Computed values

| Formula | System | Functional | Remark | Rhodium-103 principal hyperfine constant smallest in magnitude [MHz] | Second-largest-magnitude principal value of the ¹⁰³Rh hyperfine tensor [MHz] | ¹⁰³Rh principal hyperfine coupling of largest magnitude [MHz] | A_iso core-polarization term for ¹⁰³Rh [MHz] |
|---|---|---|---|---|---|---|---|
| m-hafnium(IV) oxide | Rh replacing Hf, charge +2, spin 3/2, about C1 symmetry, nucleus: Rh with 6 O at 1.85 to 2.13 Å, part of the defect and with the most spin | HSE06 | transition-metal guests' couplings missed their lab check; a lower, rearranged state exists; the orbital term is left out, and may be large | 12.6 | 32.3 | 34.6 | 8.37 |